Calculated properties

| compound | space group | functional | transverse speed of sound in a polycrystal [km/s] | elastic Debye temperature [K] |
|---|---|---|---|---|
| BiTaY$_2$O$_8$ | I-4m2 | MACE-MPA-0 (machine-learned potential) | 2.272 | 304.4 |
| Ac$_2$Li$_6$As$_3$P | Cm | PET-OMat-S (machine-learned potential) | 2.638 | 318.5 |
| Al$_5$ScAs$_5$Se | P1 | MACE-MPA-0 (machine-learned potential) | 2.998 | 372.4 |
| Sn$_2$Pb$_8$Se$_6$TeS$_3$ | Pm | PET-OMAD-S (machine-learned potential) | 1.707 | 187.6 |
| CdZn$_2$Pd$_3$Y$_3$ | Amm2 | PET-MAD-S 1.6 (machine-learned potential) | 1.869 | 229.9 |
| ZnKRb$_3$P$_2$ | R3m | PBEsol | 1.687 | 169.4 |
| La$_4$SrBa$_3$N$_4$Se$_4$ | P1 | PET-OMat-S (machine-learned potential) | 1.893 | 202.3 |
| PtCuNi$_2$Co | C2 | EAM (force field) | 2.284 | 338.4 |
| Al$_2$ZrHf$_5$C$_2$ | Amm2 | PET-OMat-S (machine-learned potential) | 2.895 | 368.3 |
| Al$_8$Ni$_4$CoMn$_3$ | I4/mmm | MACE-MPA-0 (machine-learned potential) | 3.518 | 505.7 |
| Al$_4$CuNiWRu | Fmm2 | PBEsol | 3.208 | 449.6 |
| Mg2Zn6Se3STe4 | Fmm2 | SevenNet-l3i5 (machine-learned potential) | 2.041 | 226.9 |